DFT results

We ran r2SCAN+rVV10 on a two-dimensional (2D) nanosheet of TaZrS$_{2}$Se$_{2}$ (space group Pm, no. 6) (2-layer slab) (remark: doubtful) and found that its work function φ is 5.22 eV.